Calculated properties

monoclinic Na₃LiPtO₄ [No. 8]
functional: hybrid DFT (HSE06)
enthalpy of mixing ΔH_mix from the I4/m end members Li₄PtO₄ and Na₄PtO₄: 20.02 meV atom⁻¹